At the DFT (r2SCAN) level, an O atom (bonded to 3 In; 3.27 Å from the defect) at an O vacancy holding two H (charge 0; as two H on metals; the missing O was bonded to 2 In and 1 Zn; nearest metals In at 2.1 Å, In at 2.5 Å, Zn at 2.5 Å, Zn at 2.6 Å and Zn at 3.7 Å) in underdense amorphous InGaZnO4 of density 4.75 g/cm³ (remark: such values missed their lab check; a learned potential made the glass) shows a C_Q(¹⁷O) of 5.31 MHz and a quadrupolar asymmetry of 0.28.